Computed values

## WMoS₃Se [P3m1], +1% (0001) biaxial strain
PBE+D3(BJ) results
hole mass (harmonic mean over directions): 0.686 m_e
energy relative to the unstrained cell: 3.022 meV/atom
mean in-plane stress, positive in tension: 2.654 GPa

## tungsten molybdenum sulfide (WMoS₄) [P6̄m2], uniaxially strained by -2.4% along [112̄0]
PBE+D3(BJ) results
remark: without LO-TO splitting
top optical phonon: 471 cm⁻¹

## yttrium scandium indium nitride (YSc₂In₃N₆) [Imm2]
r2SCAN results
remark: doubtful
hole mass (harmonic mean over directions): 0.418 m_e

## hexagonal PtSn
WC results
density of states within about 0.2 eV of the Fermi level: 0.373 states/eV per atom
mean Fermi velocity: 9.869 10⁵ m/s

## titanium tantalum oxide (TiTaO₄) [Cmmm], +0.5% (100) biaxial strain
SevenNet-0 (machine-learned potential) results
energy relative to the unstrained cell: 0.740 meV/atom
mean in-plane stress, positive in tension: 2.052 GPa

## MgZnW2O8 [P2]
PBE results
hole mass (harmonic mean over directions): 2.416 m_e

## NiAuMg2 [P4/mmm], -0.5% biaxial strain in the (110) plane
PBE results
strain normal to the (110) plane: 0.841 %

## NbNF [Cmmm]
PBEsol results
volume: 12.4 Å³ per atom

## TiCrN2 [P3m1], +0.75% uniaxial strain along [0001]
PBE results
volume: 11.5 Å³ per atom

## Ru2Co3Au3 [P4mm], +2% uniaxial strain along [100]
PBEsol results
net moment: 0.92 μB per atom

## Mo₂CoNi₂ intermetallic [I4mm], with the lattice vectors of Fe₂CoNi₂
AM05 results
density of states within about 0.2 eV of the Fermi level: 0.997 states/eV per atom
spin polarisation near the Fermi level: -42.80 %
largest spin moment on one atom: 0.892 μB

## Ni₄SiGe₃ [Pm], +3.6% [001]/[010] shear strain
WC results
density of states within about 0.2 eV of the Fermi level: 0.301 states/eV per atom